Compound & Space group & Theory & Mean Bader basin volume (In) [Å³] & Mean Bader basin volume (Sb) [Å³] & Mean Bader basin volume (O) [Å³] \\
\hline
monoclinic InSbO$_4$ & P2$_1$/c & r²SCAN & 11.6 & 8.9 & 12.8 \\